Simulation summary

## AuCl3 [P21/c], +4.5% shear strain between [001] and [010]
r2SCAN+D3(BJ) results
calculated Eg^dir: 1.471 eV

## GeRu [C2/m], -1% uniaxial strain along [001]
PBEsol results
distance from ruthenium to the furthest atom in its first coordination sphere: 2.959 Å

## Co5RuW2 [Amm2], +3% uniaxial strain along [010]
PBEsol results
D(E) averaged from about 0.2 eV below to about 0.2 eV above EF: 0.915 states/eV per atom
strain energy: 12.72 meV atom⁻¹
tension-positive uniaxial stress: 11.04 GPa

## AgAs2AuK2Rb2 [Pm]
HSE06 results
calculated band gap: 1.73 eV

## Cu5Li4 [I4/mmm]
PBEsol results
ρ: 5.261 g cm⁻³
average nearest-neighbour interatomic distance: 2.486 Å
unit-cell parameter a: 7.575 Å
c: 3.801 Å
average of the 12 shortest interatomic distances from the Li site: 2.588 Å

## Ge3O8Sr5 [I4mm]
mBJ results
conduction-band effective mass: 0.50 mₑ

## Al4As3CdSbSe [Pm], +2.25% biaxial strain in the (100) plane
r2SCAN results
conduction-band effective mass: 0.12 mₑ

## Fe4Pt4Ni [I4/mmm], at 4 GPa
HSE06 results
calculated band gap: 0.00 eV

## PbCdSn2Se4 [Imma]
HSE06 results
remark: doubtful: it includes the strain energy of another functional's geometry
relative energy vs. P2/m ordering: -0.048 meV atom⁻¹

## CaCoGe [Pnma], at 6 GPa
rMS-RPBEl results
calculated band gap: 0.00 eV

## BeCdGe2P4 [I-4]
HSEsol results
calculated band gap: 1.67 eV

## RhC6N6H3 [P-31m], +2.4% biaxial strain in the (0001) plane
rVV10 results
remark: doubtful: it relaxed to a cell whose proportions differ from the given one's by over 8%
volume per atom: 14.0 Å³/atom

## H6PdRb2 [Fm-3m], +1% biaxial strain in the (001) plane
PBEsol results
calculated Eg^dir: 3.406 eV

## Ge4MnNi3Y2 [P-4m2], -2.4% biaxial strain in the (001) plane, other dimensions held
r2SCAN results
average nearest-neighbour interatomic distance: 2.482 Å
d_min(Y–first shell): 3.010 Å
distance from yttrium to the furthest atom in its first coordination sphere: 3.244 Å

## C7Cr3Mo3N5W6 [P1], +1% biaxial strain in the (001) plane
r2SCAN results
distance from tungsten to the furthest atom in its first coordination sphere: 2.260 Å
(001) out-of-plane strain: -0.453 %

## IrTiZr [Imma]
r2SCAN results
distance from iridium to the furthest atom in its first coordination sphere: 3.165 Å

## CuTlS2 [P-4m2]
PBEsol+D3(BJ) results
compression modulus: 75 GPa

## CIN [Pmmn]
r2SCAN+D3(BJ) results
lowest optical phonon frequency at Γ (imaginary shown as negative): 41.90 cm^-1
orientationally averaged electronic relative permittivity εr,∞: 2.986
long-wavelength refractive index n∞ averaged over polarisation directions: 1.728

## MgCd3SeTe3 [P3m1]
SCAN results
calculated Eg^dir: 0.893 eV

## CaFe3O4 [Pm-3m], spins up-up-down
HSEsol results
largest local spin magnetic moment μ_spin: 3.519 μ_B

## C4H3F2N [Pbca], at 1 GPa
LDA results
hole effective mass (harmonic mean over directions): 2.149 mₑ

## CaIrLaZn [Amm2], -2.25% uniaxial strain along [001], other dimensions held
PET-OMat-S (machine-learned potential) results
strain energy: 3.106 meV atom⁻¹
tension-positive uniaxial stress: -1.855 GPa

## AgBaO4P [P-42c]
OFR2 results
onset energy of strong light absorption (abs. coeff. 10/μm): 5.368 eV
reflectivity at 589 nm: 7.933 %
refractive index at 589 nm: 1.784
extinction coefficient at 589 nm: 0.000
refractive index at 193 nm: 2.106
extinction coefficient at 193 nm: 0.582

## ILi6O5P [F-43m], +3% biaxial strain in the (001) plane
G0W0+BSE results
binding energy E_bind of the lowest momentum-direct exciton: 0.740 eV
spectral position of the lowest-energy bright exciton: 7.392 eV
n_BSE(589 nm): 1.754